Simulation summary

formula & space group & functional & bulk modulus [GPa] \\
\hline
AgAlCu & #107 & PET-OMat-S (machine-learned potential) & 107 \\